First-principles data

Y₃FeAl₃Si₂ in P-62m, Ni on the Si site (Ni_Si), on 1 of 6 sublattice sites; r²SCAN+rVV10; density of states within about 0.4 eV of the Fermi energy: 0.558 states/eV per atom
Fe11Si5 in Pm-3m; DFT-PBEsol; density of states within about 0.4 eV of the Fermi energy: 0.778 states/eV per atom; DOS spin polarization near EF: 39.64 %; largest local magnetic moment (spin contribution): 2.565 μB